Formula & System & Functional & Remark & 300 K lattice thermal conductivity k$_{⊥c}$ [W/(m·K)] & c-axis lattice thermal conductivity κ$_L$ at 300 K [W/(m·K)] \\
\hline
4H-silicon carbide & palladium atom occupying a silicon lattice site, 4H polytype, hexagonal (h) Si site, charge -1, 3 unpaired electrons, no free-carrier scattering, 1e20 defects/cm³ & HSE06 (partly with r2SCAN force constants) + T-matrix and Boltzmann transport & the same calculation in r2SCAN missed its lab check on dopants that give free carriers; the defect's scattering is probably a little low; leaves out scattering by the defect's spin or reorientation; from a small supercell, whose images affect the defect strongly & 177 & 155 \\